First-principles data

| compound | symmetry | system | theory | remark | isotropic part of the ⁴⁷Ti hyperfine tensor [MHz] | ⁴⁷Ti anisotropic hyperfine coupling b (A∥ = a + 2b) [MHz] |
|---|---|---|---|---|---|---|
| antiferrodistortive SrTiO3 | - | substitutional Tc impurity at the Ti site, charge +2, spin 1/2, about C1 symmetry, nucleus: Ti with 6 O at 1.89 to 2.01 Å, 3.94 Å from the atom with the most spin | DD-PBE0 on HSE06 geometries | hardly checked against measurements for such a metal; some of the distortion may be the host's own | 0.89 | 0.10 |
| rutile TiO2 | P4_2/mnm | substitutional Pd impurity at the Ti site, charge +2, spin 1, about Cs symmetry, nucleus: Ti with 6 O at 1.81 to 2.14 Å, 2.14 Å from the atom with the most spin | DD-PBE0 on HSE06 geometries | hardly checked against measurements for such a metal; a lower, rearranged state exists | 2.53 | -0.06 |